DFT results

crystal; system; method; remark; Fermi level position above the Si₀.₅Ge₀.₅ VBM where the stable charge state changes between -1 and -2 [eV]
Ge vacancy with added 2 H near the interface of pseudomorphic Si0.5Ge0.5 on Si(001); d_int = 3.5 Å (in Si₀.₅Ge₀.₅, from interface #1); r²SCAN; "one site in one model; one charge is only metastable; the same calculation in HSE06 missed its lab check"; 0.91